Mn₆Ti₅Ge₇O₃₀ [P-1] was studied in r²SCAN+U (remark: the magnetic order is undecided), where its largest atomic moment equals 4.20 μB, its magnetisation equals 0.00 T and its lead of parallel spins over the best other order equals -2 meV per magnetic atom.
zinc blende manganese monoselenide was studied in r²SCAN, where its largest atomic moment equals 4.25 μB, its magnetisation equals 0.00 T and its lead of parallel spins over the best other order equals -137 meV per magnetic atom.
Within HSE06+D3, 1T-vanadous chloride [P-3m1] is found to have a largest atomic moment of 2.46 μB, a magnetisation of 0.00 T and a lead of parallel spins over the best other order of -45 meV per magnetic atom.
MnV5O12 [P2/c] was studied in r²SCAN+U, where its largest atomic moment equals 4.03 μB, its magnetisation equals 0.52 T and its lead of parallel spins over the best other order equals 9 meV per magnetic atom.
Within r²SCAN, Bi₂NiO₆ [Pbcn] is found to have a largest atomic moment of 1.63 μB, a magnetisation of 0.00 T and a lead of parallel spins over the best other order of -11 meV per magnetic atom.
V₅O₄S [P6₃/mmc] was studied in r²SCAN, where its largest atomic moment equals 2.11 μB, its magnetisation equals 0.00 T and its lead of parallel spins over the best other order equals -416 meV per magnetic atom.
Within r²SCAN, Co₁₀Al₃B₈ [Immm] is found to have a largest atomic moment of 0.81 μB, a magnetisation of 0.00 T, a size of the spin polarisation at Fermi level of 0.00 % and a lead of parallel spins over the best other order of -17 meV per magnetic atom.
Within SCAN, WIrBe₂ [Fm-3m] is found to have a largest atomic moment of 0.76 μB, a magnetisation of 0.34 T, a size of the spin polarisation at Fermi level of 42 % and a lead of parallel spins over the best other order of 47 meV per magnetic atom.